When B trapped at a vacancy of Sc in ScAl (Pm-3m) (B next to 4 Al and 3 Sc, including the vacancy's formation, B taken from B2H6 with release of H2, removed Sc referred to the pure element) is calculated with r²SCAN+rVV10 on rescaled r²SCAN geometries (remark: not checked against measurements; a site further from the vacancy may bind it more), the solution energy E_sol excluding zero-point energy is 2.75 eV and the energy of solution corrected for zero-point vibrations using r2SCAN frequencies is 2.37 eV.
When Ag_Zr in zirconium boride (P6/mmm, #191) is calculated with optB86b-vdW on r²SCAN geometries (remark: not checked against measurements; may not be converged with the cell's size), the dissolution energy of Ag with elemental bulk Ag and Zr as reference states is 5.83 eV.
We ran RPBE on r²SCAN geometries on K_Pt in platinum dialuminide (Fm3̄m, #225) (remark: not checked against measurements) and found that its dissolution energy of K with elemental bulk K and Pt as reference states is 5.46 eV.
We ran PBEsol on r²SCAN geometries on vanadium on the Cu site in copper dialuminide (I4/mcm, #140) (rich limits from the elemental reference phases or the onset of spontaneous vacancy formation, neglecting secondary compound phases) (remark: not checked against measurements) and found that its solution energy of V under Cu-rich conditions, relative to bulk V is 1.24 eV and its solution energy of V under Al-rich conditions, relative to bulk V is 0.71 eV.
We ran r2SCAN meta-GGA on a substitutional Ag impurity at the N site in NbN (P-6m2) (rich limits set by the pure elements or spontaneous vacancies, ignoring other compounds) (remark: not checked against measurements) and found that its solution energy of Ag under Nb-rich conditions, relative to bulk Ag is 9.12 eV and its solution energy of Ag under N-rich conditions, relative to bulk Ag is 11.78 eV.
We ran RPBE on rescaled r²SCAN geometries on N trapped at a vacancy of C in Mo2C (Pbcn) (N next to 6 Mo, including the vacancy's formation, N taken from NH3 with release of H2, removed C referred to the pure element) (remark: not checked against measurements) and found that its solution energy E_sol excluding zero-point energy is 0.89 eV and its energy of solution corrected for zero-point vibrations using r2SCAN frequencies is 0.48 eV.
When Ge_N in tantalum(III) nitride (P6̄2m, #189) (rich limits from the elemental reference phases or the onset of spontaneous vacancy formation, neglecting secondary compound phases) is calculated with PBEsol on r²SCAN geometries (remark: not checked against measurements; may not be converged with the cell's size), the solution energy of Ge under Ta-rich conditions, relative to bulk Ge is 4.47 eV and the solution energy of Ge under N-rich conditions, relative to bulk Ge is 7.16 eV.
When Ag on Nb's site in NbAl3 (I4/mmm) (rich limits set by the pure elements or spontaneous vacancies, ignoring other compounds) is calculated with PBEsol on r²SCAN geometries (remark: not checked against measurements), the solution energy of Ag under Nb-rich conditions, relative to bulk Ag is 2.31 eV and the solution energy of Ag under Al-rich conditions, relative to bulk Ag is 0.61 eV.
We ran PBEsol on rescaled r²SCAN geometries on C bound to the V vacancy in vanadium disilicide (P6₂22, #180) (C adjacent to 4 Si and 1 V, including the cost of creating the vacancy, CH₄ as C source with H₂ as by-product, elemental reservoir for the removed V) (remark: not checked against measurements) and found that its solution energy E_sol excluding zero-point energy is 6.49 eV and its energy of solution corrected for zero-point vibrations using r2SCAN frequencies is 5.95 eV.
When O bound to the Si vacancy in cobalt disilicide (Fm3̄m, #225) (O with 1 Si and 2 Co neighbors, including Si vacancy formation, chemical potentials from gaseous O₂ for O and the pure element for Si) is calculated with PBEsol on rescaled r²SCAN geometries (remark: not checked against measurements), the solution energy E_sol excluding zero-point energy is 1.06 eV and the energy of solution corrected for zero-point vibrations using r2SCAN frequencies is 1.10 eV.
We ran DD-PBE0 on r²SCAN geometries on an extra Ni atom in borosilicate glass with four B to 15 Si (charge 0, mean over cells' lowest sites) (remark: not checked against measurements; the glass is a bond-switching model; an electronic state is unsure) and found that its dissolution energy with respect to a free Ni atom is 0.54 eV.
When iridium interstitial in amorphous ZrO₂ (net charge +1, Fermi energy at midgap, cell average over ground-state sites) is calculated with r2SCAN meta-GGA (remark: not checked against measurements; a learned potential made the glass), the heat of solution relative to bulk Ir is 2.44 eV and the dissolution energy with respect to a free Ir atom is -4.66 eV.
We ran r2SCAN meta-GGA on Cd_N in hafnium(III) nitride (Fm3̄m, #225) (rich limits from the elemental reference phases or the onset of spontaneous vacancy formation, neglecting secondary compound phases) (remark: not checked against measurements) and found that its solution energy of Cd under Hf-rich conditions, relative to bulk Cd is 7.30 eV and its solution energy of Cd under N-rich conditions, relative to bulk Cd is 8.18 eV.
When interstitial C in Hf (P63/mmc) (most stable site, C next to 6 Hf, C taken from CH4 with release of H2) is calculated with r2SCAN meta-GGA (remark: this method missed its lab check on heats of solution), the solution energy E_sol excluding zero-point energy is -0.81 eV and the heat of solution with zero-point correction is -1.37 eV.
We ran RPBE on r²SCAN geometries on Fe_N in Nb₄N₃ (I4/mmm, #139) (most stable of the symmetry-inequivalent sites, chemical-potential limits from the pure elements or the onset of spontaneous vacancies, other compounds neglected) (remark: not checked against measurements) and found that its solution energy of Fe under Nb-rich conditions, relative to bulk Fe is 3.00 eV and its solution energy of Fe under N-rich conditions, relative to bulk Fe is 4.83 eV.
We ran r2SCAN meta-GGA on In on N's site in Ta4N5 (I4/m) (the lowest of the inequivalent sites) (remark: not checked against measurements) and found that its defect formation energy of dissolved In, chemical potentials set by bulk In and N₂ is 6.21 eV.
We ran RPBE on r²SCAN geometries on Mg_Ti in pentatitanium trisilicide (P6₃/mcm, #193) (most stable of the symmetry-inequivalent sites) (remark: not checked against measurements) and found that its dissolution energy of Mg with elemental bulk Mg and Ti as reference states is 1.34 eV.
We ran optB86b-vdW on r²SCAN geometries on Ge on Ta's site in Ta2C (P-3m1) (rich limits set by the pure elements or spontaneous vacancies, ignoring other compounds) (remark: not checked against measurements) and found that its solution energy of Ge under Ta-rich conditions, relative to bulk Ge is 3.22 eV and its solution energy of Ge under C-rich conditions, relative to bulk Ge is 2.23 eV.
We ran PBE0-D3(BJ) on r²SCAN+rVV10 geometries on one HF molecule in amorphous GeO2 (at one cell's lowest site, centred 2.44 Å from the nearest atom of the undisturbed glass, closest contact H to O 1.61 Å) (remark: not checked against measurements; a learned potential made the glass) and found that its gas insertion energy E_ins (w.r.t. the free gas, negative for binding) is -0.50 eV.
When an extra Co atom in amorphous SiOₓ with x = 1.75 (charge -1, Fermi level at mid-gap, mean over cells' lowest sites) is calculated with r²SCAN+rVV10 on r²SCAN geometries (remark: not checked against measurements; the glass is a bond-switching model), the heat of solution relative to bulk Co is 3.90 eV and the dissolution energy with respect to a free Co atom is -0.99 eV.
When Zn_Ti in Ti₂CN (I4₁/amd, #141) (ordered alloy) is calculated with optB86b-vdW on r²SCAN geometries (remark: not checked against measurements), the dissolution energy of Zn with elemental bulk Zn and Ti as reference states is 4.83 eV.
When an interstitial Ag atom in Si-rich hydrogenated amorphous silicon nitride (a-SiN:H) containing 13 at.% H (charge 0 e, most stable site in each amorphous cell, cell-averaged) is calculated with HSE06 on r²SCAN geometries (remark: not checked against measurements; the glass is a bond-switching model; the guest binds to a flaw of the glass in some cells), the dissolution energy with respect to a free Ag atom is -0.19 eV.
When Fe_Ta in tantalum diboride (P6/mmm, #191) is calculated with optB86b-vdW on r²SCAN geometries (remark: not checked against measurements), the dissolution energy of Fe with elemental bulk Fe and Ta as reference states is 1.06 eV.
When Crᵢ in titanium disilicide (Fddd, #70) is calculated with r2SCAN meta-GGA (remark: not checked against measurements), the heat of solution of Cr from bulk chromium is 2.99 eV.
When one Xe atom in glassy TiSi₂O₆ (energetically preferred site in one glass model, centered 3.15 Å from the nearest atom of the unperturbed network, closest approach Xe–O at 3.36 Å) is calculated with r²SCAN on r²SCAN+rVV10 geometries (remark: not checked against measurements; a learned potential made the glass; bonds of the glass change), the gas insertion energy E_ins (w.r.t. the free gas, negative for binding) is 0.14 eV.
When an extra Zn atom in borophosphosilicate glass with 3 B and 2 P per 14 Si (charge 0 e, most stable site in each amorphous cell, cell-averaged) is calculated with HSE06 on r²SCAN geometries (remark: not checked against measurements; the glass is a bond-switching model), the dissolution energy with respect to a free Zn atom is -0.04 eV.
When vanadium on the Ni site in nickel monosilicide (Pnma, #62) is calculated with RPBE on r²SCAN geometries (remark: not checked against measurements), the dissolution energy of V with elemental bulk V and Ni as reference states is 1.09 eV.
We ran optB86b-vdW on r²SCAN geometries on interstitial Re in ZrC (Fm-3m) (remark: not checked against measurements) and found that its heat of solution of Re from bulk rhenium is 8.98 eV.
When one Ar atom in amorphous Na2Si2O5 (at one cell's lowest site, centred 2.63 Å from the nearest atom of the undisturbed glass, closest contact Ar to Na 2.80 Å) is calculated with PBE0-D3(BJ) on r²SCAN+rVV10 geometries (remark: not checked against measurements; a learned potential made the glass), the gas insertion energy E_ins (w.r.t. the free gas, negative for binding) is 0.15 eV.
We ran r2SCAN meta-GGA on Na_Al in aluminium (Fm3̄m, #225) (remark: not checked against measurements) and found that its heat of solution of Na from bulk sodium is 1.11 eV.
When K on Au's site in Au (Fm-3m) is calculated with RPBE on r²SCAN geometries (remark: not checked against measurements), the heat of solution of K from bulk potassium is 0.77 eV.
When a-SiOₓ with x = 1.75 and one extra Rh atom (net charge +3, Fermi energy at midgap, cell average over ground-state sites) is calculated with HSE06 on r²SCAN geometries (remark: not checked against measurements; the glass is a bond-switching model; charge or spin leaves the guest in some cells; an electronic state is unsure), the dissolution energy with respect to a free Rh atom is 4.41 eV.